## HfPtS4, sheet, +0.5% biaxial strain in its plane
DFT-PBE results
electron affinity: 5.15 eV

## rock-salt ScN
DFT (LDA) results
Poisson's ratio (Hill average): 0.194
longitudinal speed of sound in a polycrystal: 10.14 km/s
transverse speed of sound in a polycrystal: 6.253 km/s
elastic Debye temperature: 927.8 K
expt.: Debye temperature = 721 K